With r²SCAN, we obtain for the (011̄2) facet of MgZr₃Co₈ in R3m, no. 160 a specific surface energy of 2.32 J m⁻².
Calculations on the (112) facet of MnPt₂ in I4₁/amd, no. 141 with r²SCAN yield a specific surface energy of 2.06 J m⁻².
Calculations on the (0001) surface of Ge2Te3 in P-31m with r2SCAN+D4 yield a specific surface energy of 0.14 J m⁻².
Calculations on the (101) facet of TlTeF₅ in Pnma, no. 62 with r2SCAN+rVV10 yield a specific surface energy of 0.23 J m⁻².
Calculations on the (0001) surface of SrZrTeO6 in P312 with r²SCAN yield a specific surface energy of 0.78 J m⁻².
Calculations on the (0001) facet of HgAsP in R3m, no. 160 with r2SCAN+rVV10 yield a specific surface energy of 0.22 J m⁻².
Calculations on the (311) facet of Hf₂Mn in Fd3̄m, no. 227 with r²SCAN yield a specific surface energy of 2.04 J m⁻².
Calculations on the (201) facet of B20 PtAl with r²SCAN yield a specific surface energy of 1.79 J m⁻².
With r²SCAN, we obtain for the (110) facet of Ta₂Pd₃Se₈ in Pbam, no. 55 a specific surface energy of 0.15 J m⁻².
Calculations on the (011) facet of Gd₂ReC₂ in Pnma, no. 62 with r2SCAN+rVV10 yield a specific surface energy of 1.86 J m⁻².
With r2SCAN+rVV10, we obtain for the (001) surface of Ru5Rh3 in Pmm2 a specific surface energy of 2.94 J m⁻².
Calculations on the (001) facet of TaSbO₄ in P1̄, no. 2 with r²SCAN yield a specific surface energy of 0.65 J m⁻².
With r²SCAN, we obtain for the (101̄) facet of Ni₃RuSi₂ in P2₁/m, no. 11 (NSP calculation) a specific surface energy of 2.29 J m⁻².
Calculations on the (210) facet of Er₅Pt₂Tl₄ in Pbam, no. 55 with r²SCAN yield a specific surface energy of 1.13 J m⁻².
Calculations on the (213) surface of Ag2ZnSiS4 in I-4 with r²SCAN (remark: perhaps lowered by a distortion) yield a specific surface energy of 0.53 J m⁻².
With r²SCAN, we obtain for the (301) facet of Ag₅Zn₄ in I4/mmm, no. 139 a specific surface energy of 0.93 J m⁻².
With r²SCAN, we obtain for the (100) facet of MnPd₇Ge₂ in I4/mmm, no. 139 a specific surface energy of 1.42 J m⁻².
Calculations on the (010) facet of AsClF₂ in Ama2, no. 40 with r²SCAN yield a specific surface energy of 0.02 J m⁻².
Calculations on the (201) surface of BaCaTi2O6 in P4/mmm with r²SCAN yield a specific surface energy of 1.08 J m⁻².
Calculations on the (210) facet of KBaGdWO₆ in F4̄3m, no. 216 with r²SCAN yield a specific surface energy of 1.17 J m⁻².
Calculations on the (112) facet of ZrMnSi in Pnma, no. 62 with r2SCAN+rVV10 yield a specific surface energy of 2.24 J m⁻².
With r2SCAN+rVV10, we obtain for the (114) facet of powellite (calcium molybdenum oxide) a specific surface energy of 0.83 J m⁻².
Calculations on the (22-3) surface of BeSiAsP in Cc with r²SCAN yield a specific surface energy of 1.14 J m⁻².
Calculations on the (103) facet of W₅Ge₃ in I4/mcm, no. 140 with r²SCAN (remark: perhaps lowered by a distortion) yield a specific surface energy of 1.21 J m⁻².
Calculations on the (010) facet of Sr₃MgZn₃ in Cmcm, no. 63 with r²SCAN yield a specific surface energy of 0.58 J m⁻².
Calculations on the (011) surface of Cu3GaTe4 in Pmn21 with r2SCAN+rVV10 yield a specific surface energy of 0.51 J m⁻².
Calculations on the (201̄) facet of La₂IrCu in P2₁/m, no. 11 with r²SCAN yield a specific surface energy of 0.79 J m⁻².
Calculations on the (100) facet of Cu₇Al in Fm3̄m, no. 225 with r²SCAN yield a specific surface energy of 1.73 J m⁻².
With GGA-PBEsol, we obtain for the (321) surface of InTe in I4/mcm a specific surface energy of 0.27 J m⁻².
Calculations on the (012) surface of Zr2RhCu in P21/m with r2SCAN+rVV10 yield a specific surface energy of 1.96 J m⁻².
Calculations on the (112̄1) facet of TiW₃P₄ in P6̄m2, no. 187 with r²SCAN yield a specific surface energy of 2.28 J m⁻².
With r²SCAN, we obtain for the (11̄1) facet of Zr₆ZnO in P1̄, no. 2 a specific surface energy of 1.72 J m⁻².